Simulation summary

FrLiHgTeSe (C222_1, no. 20) was studied in DFT-HSE06, where its calculated band gap equals 1.50 eV.